{"compound": "amorphous In-Ga-Zn oxide (In:Ga:Zn = 5:1:6)", "system": "O atom (bonded to 3 In and 1 Zn at 2.01 to 2.32 Å), defect-free, quenched sample 4", "method": "r2SCAN with semicore states", "remark": "such values missed their lab check; a learned potential made the glass", "¹⁷O quadrupolar coupling constant C_Q [MHz]": 3.81}
{"compound": "amorphous InGaZnO4", "system": "O atom (bonded to 2 In and 1 Ga; 3.80 Å from the defect) at an O vacancy (charge 0; the missing O was bonded to 3 In; nearest metals In at 1.7 Å, In at 1.8 Å, In at 2.1 Å, Zn at 3.1 Å and In at 3.2 Å)", "method": "HSE06 on r2SCAN geometries", "remark": "such values missed their lab check; a learned potential made the glass", "¹⁷O quadrupolar coupling constant C_Q [MHz]": 5.83}
{"compound": "non-crystalline In-Ga oxide of metal composition In:Ga = 1:1", "system": "O atom (bonded to 2 In and 2 Ga; 3.43 Å from the defect) at interstitial H (charge +1; as a hydroxyl; nearest metals In at 2.6 Å, Ga at 2.8 Å, In at 2.8 Å, Ga at 3.0 Å and Ga at 3.0 Å)", "method": "LAK on r2SCAN geometries", "remark": "such values missed their lab check; a learned potential made the glass", "¹⁷O quadrupolar coupling constant C_Q [MHz]": 1.40}
{"compound": "amorphous In2O3", "system": "O atom (bonded to 4 In; 2.66 Å from the defect) at interstitial H (charge -1; as H on metal; nearest metals In at 1.9 Å, In at 2.0 Å, In at 2.9 Å, In at 3.0 Å and In at 3.2 Å)", "method": "r2SCAN meta-GGA", "remark": "such values missed their lab check; a learned potential made the glass; usually not the lowest form at this charge; the sign means little, as η is near 1", "¹⁷O quadrupolar coupling constant C_Q [MHz]": 1.88, "asymmetry ηQ of the quadrupole coupling tensor": 0.92}
{"compound": "a-InGaZnO (In:Ga:Zn = 1:2:1)", "system": "O atom (bonded to 1 In, 1 Ga and 2 Zn; 2.86 Å from the defect) at an O vacancy holding one H (charge +1; as H on metal; the missing O was bonded to 3 Ga; nearest metals Ga at 1.9 Å, Ga at 2.3 Å, Ga at 2.3 Å, Zn at 2.5 Å and Ga at 3.4 Å)", "method": "r2SCAN meta-GGA", "remark": "such values missed their lab check; a learned potential made the glass", "¹⁷O quadrupolar coupling constant C_Q [MHz]": -3.63, "asymmetry ηQ of the quadrupole coupling tensor": 0.43}
{"compound": "a-InGaZnO (In:Ga:Zn = 2:1:2)", "system": "O atom (bonded to 1 In, 1 Ga and 1 Zn; 3.52 Å from the defect) at an O vacancy (charge +2; the missing O was bonded to 3 In; nearest metals In at 2.2 Å, In at 2.9 Å, In at 3.0 Å, Zn at 3.1 Å and Ga at 3.6 Å)", "method": "LAK on r2SCAN geometries", "remark": "such values missed their lab check; a learned potential made the glass", "¹⁷O quadrupolar coupling constant C_Q [MHz]": 3.68}
{"compound": "a-InGaZnO (In:Ga:Zn = 4:2:3)", "system": "O atom (bonded to 3 In; 3.51 Å from the defect) at interstitial H (charge -1; as a hydroxyl; nearest metals Zn at 2.7 Å, Ga at 2.7 Å, Zn at 2.7 Å, In at 2.8 Å and In at 3.0 Å)", "method": "LAK on r2SCAN geometries", "remark": "such values missed their lab check; a learned potential made the glass; metals trap two of the electrons, and in HSE06 such forms are almost never as stable as charge +1; includes a lasting rearrangement of the glass", "¹⁷O quadrupolar coupling constant C_Q [MHz]": 5.26}
{"compound": "amorphous In-Ga-Zn oxide (In:Ga:Zn = 1:3:2)", "system": "O atom (bonded to 3 Ga and 1 Zn; 3.77 Å from the defect) at an O vacancy holding two H (charge +2; as one H on metal and a hydroxyl; the missing O was bonded to 1 In, 1 Ga and 2 Zn; nearest metals Ga at 1.7 Å, Zn at 2.1 Å, Zn at 2.3 Å, In at 2.8 Å and Ga at 3.5 Å)", "method": "LAK on r2SCAN geometries", "remark": "such values missed their lab check; a learned potential made the glass", "¹⁷O quadrupolar coupling constant C_Q [MHz]": 3.29}
{"compound": "amorphous In-Ga-Zn oxide (In:Ga:Zn = 3:1:1)", "system": "O atom (bonded to 2 In, 1 Ga and 1 Zn; 3.16 Å from the defect) at interstitial H (charge -1; as a hydroxyl; nearest metals Zn at 2.5 Å, Ga at 2.5 Å, Zn at 2.5 Å, In at 2.6 Å and In at 2.8 Å)", "method": "r2SCAN meta-GGA", "remark": "such values missed their lab check; a learned potential made the glass; it may ionize in a larger cell; metals trap two of the electrons, and in HSE06 such forms are almost never as stable as charge +1; includes a lasting rearrangement of the glass", "¹⁷O quadrupolar coupling constant C_Q [MHz]": 1.55, "asymmetry ηQ of the quadrupole coupling tensor": 0.41}
{"compound": "a-InGaZnO (In:Ga:Zn = 2:1:1)", "system": "O atom (bonded to 1 In, 1 Ga and 1 Zn; 3.24 Å from the defect) at an O vacancy (charge +2; the missing O was bonded to 1 In and 2 Ga; nearest metals Ga at 2.3 Å, In at 2.5 Å, Ga at 2.6 Å, In at 3.1 Å and In at 3.6 Å)", "method": "HSE06 on r2SCAN geometries", "remark": "such values missed their lab check; a learned potential made the glass", "¹⁷O quadrupolar coupling constant C_Q [MHz]": 4.96}
{"compound": "non-crystalline In-Ga oxide of metal composition In:Ga = 2:1", "system": "O atom (bonded to 3 In and 1 Ga; 3.29 Å from the defect) at interstitial H (charge -1; as a hydroxyl; nearest metals Ga at 2.3 Å, In at 2.6 Å, Ga at 2.7 Å, In at 3.0 Å and Ga at 3.5 Å)", "method": "HSE06 on r2SCAN geometries", "remark": "such values missed their lab check; a learned potential made the glass; it may ionize in a larger cell; metals trap two of the electrons, and in HSE06 such forms are almost never as stable as charge +1; includes a lasting rearrangement of the glass", "¹⁷O quadrupolar coupling constant C_Q [MHz]": 3.22}
{"compound": "amorphous In-Ga-Zn oxide (In:Ga:Zn = 5:1:3)", "system": "O atom (bonded to 3 In and 1 Zn; 3.28 Å from the defect) at interstitial H (charge +1; as a hydroxyl; nearest metals In at 2.3 Å, In at 2.5 Å, In at 2.6 Å, Ga at 2.6 Å and In at 3.2 Å)", "method": "LAK on r2SCAN geometries", "remark": "such values missed their lab check; a learned potential made the glass", "¹⁷O quadrupolar coupling constant C_Q [MHz]": -1.43}
{"compound": "a-InGaZnO (In:Ga:Zn = 2:1:3)", "system": "O atom (bonded to 2 Ga and 2 Zn at 1.93 to 2.19 Å), quenched structure 2, no defects", "method": "r2SCAN with semicore states", "remark": "such values missed their lab check; a learned potential made the glass", "¹⁷O quadrupolar coupling constant C_Q [MHz]": 3.50}
{"compound": "a-InGaZnO (In:Ga:Zn = 1:1:2)", "system": "O atom (bonded to 2 In, 1 Ga and 1 Zn; 2.32 Å from the defect) at interstitial H (charge -1; as a hydroxyl; nearest metals Ga at 2.3 Å, Zn at 2.4 Å, Zn at 2.5 Å, Zn at 2.5 Å and In at 3.1 Å)", "method": "LAK on r2SCAN geometries", "remark": "such values missed their lab check; a learned potential made the glass; it may ionize in a larger cell; metals trap two of the electrons, and in HSE06 such forms are almost never as stable as charge +1", "¹⁷O quadrupolar coupling constant C_Q [MHz]": -3.42}
{"compound": "amorphous In-Ga-Zn oxide (In:Ga:Zn = 1:3:6)", "system": "O atom (bonded to 2 Ga and 1 Zn; 3.95 Å from the defect) at an O vacancy holding two H (charge +2; as one H on metal and a hydroxyl; the missing O was bonded to 1 Ga and 3 Zn; nearest metals Ga at 1.8 Å, Zn at 2.1 Å, Zn at 2.3 Å, Zn at 2.8 Å and Zn at 3.3 Å)", "method": "r2SCAN meta-GGA", "remark": "such values missed their lab check; a learned potential made the glass; the structure isn't a minimum in HSE06", "¹⁷O quadrupolar coupling constant C_Q [MHz]": 5.00, "asymmetry ηQ of the quadrupole coupling tensor": 0.39}
{"compound": "non-crystalline Ga-Zn oxide of metal composition Ga:Zn = 2:1", "system": "O atom (bonded to 2 Ga and 2 Zn; 3.87 Å from the defect) at an O vacancy holding one H (charge +1; as H on metal; the missing O was bonded to 3 Ga; nearest metals Ga at 1.8 Å, Ga at 2.0 Å, Ga at 2.3 Å, Zn at 3.2 Å and Ga at 3.3 Å)", "method": "HSE06 on r2SCAN geometries", "remark": "such values missed their lab check; a learned potential made the glass; the sign means little, as η is near 1", "¹⁷O quadrupolar coupling constant C_Q [MHz]": -2.45}